Calculations on a (001) slab of double perovskite NaPr2IrO6 (terminated by 2 O, with NaIr beneath, from the bulk band edges) with HSE06 (remark: 4f levels left out) yield an electron affinity of 4.2 eV.
Calculations on a Ga-on-Ge antisite defect (Ga_Ge) in MgGa2GeN4 in I-42m, tetragonal with HSE06 (remark: further charges may be stable) yield a trap level Et − Ev (0/-) of 0.61 eV and a trap depth Ec − Et (0/-) of 2.82 eV.